Computed values

Q: What does r2SCAN give for Fe2Co [#139]?
A: The spin polarisation of the current, negative for the minority spin is 71 %, the lowest plasma frequency of any direction is 6.66 eV, the highest plasma frequency of any direction is 6.80 eV, the resistivity times mean free path is 10.3 10⁻¹⁶ Ω m², the resistivity times mean free path, along the best axis is 9.8 10⁻¹⁶ Ω m² and the resistivity times mean free path, along the worst axis is 11.4 10⁻¹⁶ Ω m².

Q: What does r2SCAN+rVV10 give for Chevrel-phase Mo3Te4(10-11)?
A: The work function is 5.05 eV.

Q: What does r2SCAN give for Ag32Cu15Ge2O4(PO4)15 [#1]?
A: The magnetic moment is 0.00 μB per atom.

Task: estimate the r2SCAN result for WMo2C2O2(0001) [#166].
Answer: work function 7.19 eV

Q: What does HSE06 give for Rh2O3 [#60]?
A: The computed least direct gap is 2.54 eV.
Experimentally, Rh2O3 (III, Pbca) has a band gap of 1.2 eV.

Task: estimate the r2SCAN result for Dy2O3 [#137] (remark: 4f moments left out).
Answer: magnetic moment 0.00 μB per atom

Task: estimate the r2SCAN+rVV10, against HSE06's band edges result for the point defect H_i in WTeSe [#186].
Answer: defect's donor level, below the conduction-band bottom 0.24 eV, defect's acceptor level, above the valence-band top 1.25 eV, defect's deepest level, from the nearer band edge 0.24 eV and formation energy of interstitial H⁺ at the valence-band top 0.70 eV

Task: estimate the HSE06 result for HgZn3S4 [#31].
Answer: computed band gap 2.46 eV

Q: What does r2SCAN give for the (110) surface of L12 Pt3Ge [Pm-3m] (remark: perhaps lowered by a distortion)?
A: The surface energy is 1.10 J/m².

Q: What does r2SCAN give for HfGeTe(001) [#129] (slab: large)?
A: The adsorption energy of H by r2SCAN is 0.57 eV.

Q: What does r2SCAN+rVV10 give for the (0001) surface of VSb2I2 [R-3m]?
A: The surface energy is 0.12 J/m².

Task: estimate the r2SCAN result for KBa3ZnTa3N8(010) [#14].
Answer: surface energy 1.15 J/m²

Task: estimate the rev-vdW-DF2 result for GaBrCl [#12].
Answer: volume 29.8 Å³ per atom

Task: estimate the r2SCAN+U result for K7Mo3O13 [#2].
Answer: volume 18.9 Å³ per atom

Q: What does RPBE give for Ni2Pt7(0001) [#162] (slab: large)?
A: The adsorption energy of H by RPBE is -0.11 eV, the adsorption energy of S by RPBE is -0.85 eV and the adsorption energy of H less that of S by RPBE is 0.74 eV.

Task: estimate the PBEsol result for CsNaO [#198].
Answer: volume 21.2 Å³ per atom